Simulation summary

HSE06 predicts that an N vacancy with added H near the interface of Si2N2O on Si(001) (0.2 Å into the Si from interface 1) (remark: one site in one model) has a total spin magnetization in charge state +1 of 1 μ_B, a nearest-neighbor distance of the H atom, to Si, charge state +1 of 1.569 Å, an IAO charge on the hydrogen atom (q = +1) of -0.18 e and a max. Hirshfeld spin per atom (Si, q = +1) of 0.48 μ_B. r²SCAN+rVV10//rev-vdW-DF2 predicts that the reaction Ir(C2H4)2(Cp)* → Ir(C2H4)2* + (Cp)* on Ir(111) precovered with 7.4 O per nm² (periodic surface cell of 1.61 square nanometres) (remark: the same calculation in rev-vdW-DF2 missed its lab check on clean surfaces' barriers; the barrier may be far too high, as the path may not begin at the reactant's lowest pose; DFT didn't follow the whole path) has an E_a from the adsorbed reactant of 1.78 eV. r²SCAN+rVV10 predicts that the reaction Al(Me2amd)3* → Al vacancy + Al(Me2amd)3(g) (Me2amd = N,N'-dimethylacetamidinate) at a top Al atom (originally bonded to 6 F) on sixfold-coordinated site on the α-AlF₃ (01-12) surface (in-plane supercell area: 1.92 nm2) (remark: not checked against measurements; a state may be metastable) has a ΔE_des of the etch product of 4.47 eV. TASK predicts that C on Si's site near the interface of nitrided SiO2 on the polar faces of 4H-SiC (3.9 Å into the 4H-SiC from interface 2, the C face, (000-1), of 4H-SiC against nitrided SiO2, at a site bonded to 4 C) (remark: one site in one model; the same calculation in HSE06 missed its lab check) has a 0/-2 trap level above the valence band edge of 4H-SiC of 2.94 eV.